{"formula": "S2W", "case": "2D sheet", "xc": "DFT (PBE)", "remark": "without LO-TO splitting", "highest-frequency Γ mode without LO–TO splitting [cm⁻¹]": 427}
{"formula": "WHfO4", "sg": "P2/c", "xc": "MACE-MPA-0 (machine-learned potential)", "remark": "doubtful: it relaxed to a cell whose proportions differ from the given one's by over 8%; without LO-TO splitting", "highest-frequency Γ mode without LO–TO splitting [cm⁻¹]": 678}
{"formula": "Mg3P4Sb2", "sg": "P-43m, No. 215", "xc": "r2SCAN meta-GGA", "remark": "without LO-TO splitting", "highest-frequency Γ mode without LO–TO splitting [cm⁻¹]": 311}
{"formula": "GaTe", "case": "sheet", "xc": "PBE+D4", "remark": "without LO-TO splitting", "highest-frequency Γ mode without LO–TO splitting [cm⁻¹]": 285}